Computed values

BaCu2O2 (No. 141), H-for-O substitution, with 25% hydrogen / LDA+SOC / computed widest band gap in the vicinity of the Fermi level: 1.313 eV / computed ε(lowest unoccupied) − ε(highest occupied): 0.000 eV
YScAgCu (110) surface (No. 99), film 11.9 angstroms in thickness / PBEsol / work function Φ: 3.4 eV